Calculated properties

With r2SCAN+rVV10, we obtain for a single adsorbed ruthenium atom on a pseudomorphic ruthenium double layer supported on Pt(111) (remark: the added element's arrangement is assumed) a nearest-neighbor Ru distance at the saddle point of the minimum-barrier hop of 2.28 Å, a perpendicular height at the transition state for the most favourable hop, referenced to the clean surface's highest atom of 1.54 Å, a Bader charge at the transition state of the lowest-barrier hop of -0.09 e and an abs(μ_spin) on the adatom (Hirshfeld, easiest-hop saddle) of 1.00 μB.

With r2SCAN+rVV10, we obtain for a single molybdenum adatom on Ru(0001) whose surface layer is a quarter Pt (remark: the added element's arrangement is assumed) a nearest-neighbor Ru distance at the lowest-energy site of 2.33 Å, a Δz from the clean surface's topmost atom, at the most stable binding site of 1.55 Å, a q_Bader at the most stable adsorption site of 0.58 e and a size of the adatom's Hirshfeld spin moment at its lowest-energy binding site of 0.00 μB.

Calculations on a single molybdenum adatom on Cu(111) whose surface layer is a quarter Ru with PBEsol (remark: the adatom is metastable, as it's lower once it enters or rearranges the surface; the added element's arrangement is assumed) yield a nearest-neighbor Ru distance at the lowest-energy site of 2.11 Å, a Δz from the clean surface's topmost atom, at the most stable binding site of 1.79 Å, a q_Bader at the most stable adsorption site of 0.50 e and a size of the adatom's Hirshfeld spin moment at its lowest-energy binding site of 1.61 μB.